Calculated properties

Q: What does evGW0@r2SCAN give for Mg₂SrPAs (P3m1)?
A: The theoretical lowest direct bandgap is 3.040 eV.

Task: estimate the HISS result for Sn₂Pb₃S₄Se (R3m) (+0.8% biaxial strain in the (0001) plane).
Answer: theoretical lowest direct bandgap 0.526 eV

In experiments on unstrained ZnO (P63mc), the band gap is 3.2 eV (bulk).
Q: What does rSCAN give for rock-salt zinc oxide (-0.75% uniaxial strain along [001])?
A: The theoretical lowest direct bandgap is 2.849 eV.

Task: estimate the r²SCAN result for CdCa₃O₄ (Pmmm).
Answer: theoretical lowest direct bandgap 3.286 eV

Q: What does GGA-PBEsol give for Al₂B₄N₃P₃ (C222)?
A: The theoretical lowest direct bandgap is 0.468 eV.

Q: What does r2SCAN+D3(BJ) give for H₂HgF₄ (C2/m) (at 6 GPa) (remark: doubtful: two programs disagree under rVV10)?
A: The theoretical lowest direct bandgap is 3.175 eV.

Q: What does HSE06 give for tetragonal potassium niobate?
A: The theoretical lowest direct bandgap is 3.908 eV.

Task: estimate the B1WC result for delafossite silver aluminate (R-3m) (+0.8% biaxial strain in the (10-10) plane) (remark: doubtful: the k-points may have missed a band edge, or a crossing of bands).
Answer: theoretical lowest direct bandgap 4.341 eV